Calculated properties

Tl2CuCoF6 (No. 139) | r2SCAN+U | ⟨q_Bader⟩(Tl): 0.89 e | ⟨q_Bader⟩(Cu): 1.41 e | ⟨q_Bader⟩(Co): 1.55 e | ⟨q_Bader⟩(F): -0.79 e
Sr2Ag4In3Al (No. 115) | r2SCAN | principal component of the electric field gradient at the strontium site: 1.75 ×10²¹ V/m² | EFG asymmetry parameter η at the Sr site: 0.14 | magnitude of CQ(Sr): 12.9 MHz | highest ν_NQR(Sr): 2.14 MHz | principal component of the electric field gradient at the aluminum site: -1.07 ×10²¹ V/m² | EFG asymmetry parameter η at the Al site: 0.00